First-principles data

We ran PBEsol ΔSCF on r2SCAN+rVV10 geometries on a surface Al atom (bonded to 5 O; 1.4 Å below the adsorbate-free surface's top heavy atom; one of 2 alike) beside reacted TaBr5 (turned into Br5HOTa (with OH from the slab, with no bond to the surface)) on hydroxyl-terminated α-Al₂O₃(0001) at a bridging OH coverage of 15.3 nm⁻² (coverage 0.73 per nm²) (remark: its lab check passed, but had no case like this; other products may be lower) and found that its E_B(Al 2p3/2) − E_B(substrate Al 2p3/2) is 0.42 eV.